DFT results

BaBiPO6 (space group P312) was studied in DFT (r2SCAN), where its lattice parameter along the a axis equals 5.157 Å, its c equals 5.720 Å, its ρ_calc equals 5.967 g/cm3 and its mean distance to the closest neighbouring atom equals 1.881 Å.